First-principles data

Formula; Space group; System; Method; Remark; Least direct gap by G0W0 from r2SCAN [eV]; Excess of the least direct gap over the band gap by G0W0 from r2SCAN [eV]
K3Tm(PO4)2; P21/m; -; G0W0 from r²SCAN; 4f levels left out; 8.65; 0.05
Tl(NO3)3; R-3c; start: r²SCAN; G0W0 from r²SCAN; -; 4.05; 0.00
o'-P2O5; Pnma; -; G0W0 from r²SCAN; -; 9.41; 0.00
BPO4; C2221; -; G0W0 from r²SCAN; -; 10.73; 0.00
ReSi18N30H11; P1; -; G0W0 from r²SCAN; -; 4.87; 0.00